DFT results

compound	space group	case	method	remark	result
Cu5SnAs	P4/mmm	Ge substituting for As, 1 in 4	r2SCAN	-	electronic density of states near the Fermi level (within about 0.4 eV) 0.275 states/eV per atom
Zr5ZnSn3	P63/mcm	-	HSE06	-	electronic density of states near the Fermi level (within about 0.4 eV) 0.581 states/eV per atom
BaZnGa	P63/mmc	Cs_Ba center, on 1 of 8 sublattice sites	HISS	-	electronic density of states near the Fermi level (within about 0.4 eV) 0.693 states/eV per atom
Au3Cu	Pm-3m	Ga substituting for Cu, 25% Ga	HISS	-	electronic density of states near the Fermi level (within about 0.4 eV) 0.251 states/eV per atom
MgRh2In	P4/mmm	-	rev-vdW-DF2	-	electronic density of states near the Fermi level (within about 0.4 eV) 0.384 states/eV per atom
La2CoGe2	C2/m	Co_Ge⁰ center (9-fold site), 30 atoms per supercell	PBEsol	-	electronic density of states near the Fermi level (within about 0.4 eV) 0.893 states/eV per atom; DOS spin polarization near E_F -0.57 %; total spin moment m_s of the cell 0.140 μ_B; max. atomic spin moment m_s 0.134 μ_B
Mo4Cr3	Cmmm	-	OFR2	-	electronic density of states near the Fermi level (within about 0.4 eV) 0.963 states/eV per atom
Rb2VCl5Br	I4mm	neutral Br vacancy, 36-atom cell	r2SCAN+D3(BJ)	doubtful: the run may have ended in a false, metastable or unconverged electronic or spin state	electronic density of states near the Fermi level (within about 0.4 eV) 0.271 states/eV per atom; max. atomic spin moment m_s 1.381 μ_B
La2ScPd4Sb3	C222	K_La center, on 1 of 6 sublattice sites	r2SCAN	-	electronic density of states near the Fermi level (within about 0.4 eV) 0.494 states/eV per atom
ScNbSi	P4/nmm	-	r2SCAN-L	-	electronic density of states near the Fermi level (within about 0.4 eV) 0.762 states/eV per atom
NbWPd2Si2	P21/m	-	PBEsol	-	electronic density of states near the Fermi level (within about 0.4 eV) 0.494 states/eV per atom
Hf3Pd4Si4	Immm	-	HSE06	-	electronic density of states near the Fermi level (within about 0.4 eV) 0.225 states/eV per atom
La8AuZn2	P-1	Au_Zn⁰ center, 33 atoms per supercell	HSEsol	-	electronic density of states near the Fermi level (within about 0.4 eV) 0.866 states/eV per atom
Au4InSnSb2	I4/mmm	Cd_Au center (next to 2 In, 2 Sb and 2 Sn), on 1 of 16 sublattice sites	PBEsol	-	electronic density of states near the Fermi level (within about 0.4 eV) 0.463 states/eV per atom
BaAg6In6	C2/m	Ba_In⁰ center (site 1 of 3), 26 atoms per supercell	SOGGA	-	electronic density of states near the Fermi level (within about 0.4 eV) 0.369 states/eV per atom
TiNiAl5	R3m	-	optB86b-vdW	-	electronic density of states near the Fermi level (within about 0.4 eV) 0.537 states/eV per atom
L12 TiRh3	-	-	HSE06	-	electronic density of states near the Fermi level (within about 0.4 eV) 0.597 states/eV per atom
CeIrAlH2	P63/mmc	-	PBEsol	-	electronic density of states near the Fermi level (within about 0.4 eV) 1.455 states/eV per atom; DOS spin polarization near E_F 33.72 %; max. atomic spin moment m_s 0.398 μ_B
Ti5In6	Immm	-	PBEsol	-	electronic density of states near the Fermi level (within about 0.4 eV) 0.868 states/eV per atom; G_Hill 40.33 GPa; aggregate Young's modulus Y (VRH) 106.2 GPa; Poisson's ratio (Voigt–Reuss–Hill average) 0.317; longitudinal acoustic velocity (polycrystalline average) 4.559 km/s; polycrystalline transverse sound velocity 2.360 km/s
TaSiTe	P4/nmm	Se_Te center, on 1 of 8 sublattice sites	optB88-vdW	-	electronic density of states near the Fermi level (within about 0.4 eV) 0.431 states/eV per atom
Pt3Pd3Ge2Si	P-6	Ga substituting for Si, 25% Ga	r2SCAN+SOC	-	electronic density of states near the Fermi level (within about 0.4 eV) 0.250 states/eV per atom
NbCo5	C2/c	Ni substituting for Co (next to 10 Co and 2 Nb), 1 in 30	r2SCAN	-	electronic density of states near the Fermi level (within about 0.4 eV) 0.961 states/eV per atom; DOS spin polarization near E_F -53.20 %; total spin moment m_s of the cell 40.12 μ_B; max. atomic spin moment m_s 1.673 μ_B
Ba2Ir3O9	I23	-	r2SCAN+rVV10	-	electronic density of states near the Fermi level (within about 0.4 eV) 0.515 states/eV per atom
Ti6Ga2N	P4/mmm	Hg substituting for Ga, 1 in 8	PBEsol	-	electronic density of states near the Fermi level (within about 0.4 eV) 1.023 states/eV per atom